HSE06 with spin–orbit coupling run on langasite-type La3Zn3Ge2SbO14, electrons finished: Seebeck coefficient at 300 K and a carrier concentration of 1e+18 cm⁻³ = -390 μV/K, Seebeck coefficient at 300 K and a carrier concentration of 1e+19 cm⁻³ = -200 μV/K, Seebeck coefficient at 300 K and a carrier concentration of 1e+20 cm⁻³ = -62 μV/K
r2SCAN run on magnesium orthovanadate (Mg3V2O8) in R-3m finished: static dielectric constant κ = 9 [expt.: Mg3V2O8 (Cmce): static permittivity = 9.4 (ceramic, microwave frequency)]
r2SCAN run on P2Te2O9 in Cc finished: phonon cutoff frequency = 1140 cm⁻¹, highest zone-center longitudinal optical phonon frequency = 1138 cm⁻¹, first moment of the normalized phonon density of states = 458 cm⁻¹, Debye temperature θD from the average phonon frequency = 879 K, max. phononic bandgap width = 158 cm⁻¹, ZPE = 85.2 meV atom⁻¹
r2SCAN+U run on yttrium orthocobaltite (YCoO3) in Pnma, at T = 600 K finished: phonon frequency below which 50% of the heat is carried for a grain size of 100 nm = 99 cm⁻¹, phonon frequency below which 90% of the heat is carried for a grain size of 100 nm = 315 cm⁻¹